Task: estimate the r2SCAN result for Ca3Mg2As2S2 (R-3m).
Answer: heat of formation -1.70 eV/atom

Q: What does r2SCAN give for KMn2H5 (Cmmm)?
A: The heat of formation is -0.08 eV/atom.

Task: estimate the r2SCAN+U+rVV10 result for CoSnNbO6 (Pnc2).
Answer: heat of formation -2.08 eV/atom

Task: estimate the r2SCAN+rVV10 result for InGaSe3 (R3m).
Answer: heat of formation -0.67 eV/atom

Q: What does r2SCAN give for LiAgFeNbO5 (C2)?
A: The heat of formation is -1.99 eV/atom.

Task: estimate the r2SCAN+rVV10 result for Ti3AlP4 (Pm).
Answer: heat of formation -1.11 eV/atom

Task: estimate the r2SCAN+U result for LaCu7O12 (Im-3).
Answer: heat of formation -0.96 eV/atom

Task: estimate the r2SCAN result for gallium (Ga) (R-3m) (non-spin-polarized).
Answer: heat of formation 0.08 eV/atom

Q: What does r2SCAN give for Cs2IF (P4/nmm)?
A: The heat of formation is -2.32 eV/atom.

Task: estimate the r2SCAN+rVV10 result for HgGaTe2I (Cm).
Answer: heat of formation -0.36 eV/atom

Q: What does r2SCAN give for CaBi2SnO8 (P2)?
A: The heat of formation is -1.54 eV/atom.

Q: What does r2SCAN give for TiPtCu2 (P21/m)?
A: The heat of formation is -0.52 eV/atom.

Q: What does r2SCAN give for FeCoAu2 (P4/mmm)?
A: The heat of formation is 0.15 eV/atom.

Q: What does r2SCAN+U give for CuZnV2O6 (P-1)?
A: The heat of formation is -1.95 eV/atom.

Task: estimate the r2SCAN result for RuRe2O6 (P21/c).
Answer: heat of formation -1.48 eV/atom

Q: What does r2SCAN give for NaSrRuTcO6 (R3)?
A: The heat of formation is -1.92 eV/atom.